Simulation summary

| Crystal | Symmetry | Theory | Remark | Energy of formation [eV/atom] |
|---|---|---|---|---|
| PbHgSeTe | P-6m2, hexagonal | HSE06 hybrid DFT | doubtful: it includes the strain energy of another functional's geometry | -0.24 |
| Zn3Se2Te | Imm2, orthorhombic | WC | - | -0.48 |
| B5N3P2 | Imm2, orthorhombic | GGA-PBEsol | - | -0.61 |
| ZnGeS3 | R-3, rhombohedral | BLYP | doubtful: it includes the strain energy of another functional's geometry | -0.25 |